Crystal  Space group  Case  Method  Remark  Result
ZnNaAsO4  I-4, no. 82  -  SevenNet-0 (machine-learned potential)  -  Hill shear modulus 17.41 GPa; Hill-averaged Young's modulus 45.11 GPa; C11 68.26 GPa; C12 29.33 GPa; C13 30.51 GPa; C33 35.37 GPa
Zn3Cr  I4/mmm, no. 139  nonmagnetic calculation  r²SCAN  -  density of states within about 0.4 eV of the Fermi energy 0.856 states/eV per atom; energy referenced to the state obtained from a ferromagnetic (FM) initial guess 929.3 meV per Cr atom
Zn3Fe2Mn  Cmmm, no. 65  -  PET-OMat-S (machine-learned potential)  -  Hill shear modulus 53.13 GPa; Hill-averaged Young's modulus 136.3 GPa; ν_VRH 0.283; longitudinal wave velocity of the polycrystalline aggregate 4.753 km/s; polycrystalline transverse sound velocity 2.616 km/s; Debye temperature from elastic constants 369.8 K
ZnCaBaSe3  P1, no. 1  P1-type order, 61% pairs of dissimilar atoms  r²SCAN  -  heat of formation -1.8 eV/atom
LuN2  Fm-3m, no. 225  -  r²SCAN  -  density of states within about 0.2 eV of the Fermi energy 1.228 states/eV per atom; avg. Fermi velocity vF 3.565 10⁵ m/s
CrW3O12  I4mm, no. 107  with the lattice vectors of W3MoO12  PBEsol  doubtful  imaginary part of the refractive index at 589 nm 1.504
TaBa3O6  C2/m, no. 12  -  PBEsol  -  density of states within about 0.2 eV of the Fermi energy 1.116 states/eV per atom
MgTe  F-43m  -0.5% biaxial strain in the (110) plane  BLYP  -  strain energy Es 0.364 meV atom⁻¹; average in-plane stress (tensile positive) -0.324 GPa